[DFT (r2SCAN)] Ta at the coincidence interface of Cu(111) with Ta-terminated WC-type TaN(0001), most stable site, one solute atom per 0.66 nm², matched at 4:3 surface cells, rotated by 30°, TaN strained by -0.6% and -0.6% (remark: an idealized interface, with no sites tried inside the TaN): d_min(Ta-Cu) at the Ta solute = 2.48 Å, nearest Ta neighbour distance from the Ta solute = 2.62 Å, Bader charge of the tantalum solute = 0.87 e, m_Hirshfeld of the Ta solute = 0.00 μB, Ta solute Voronoi volume = 13.6 Å³